First-principles data

gas-phase ion-pair formation e⁻ + BMe2(OEt) → BMe2⁺ + OEt⁻ + e⁻ | CCSD(T)//ωB97X-D3(BJ) (remark: not checked against measurements) | thermochemical threshold energy at 0 K: 10.31 eV
dissociative attachment of a free electron to CClI₂ (gas phase, products CI₂⁻ and Cl) | r2SCAN-D4//ωB97X-D3(BJ) (remark: not checked against measurements) | thermochemical threshold energy at 0 K: 0.84 eV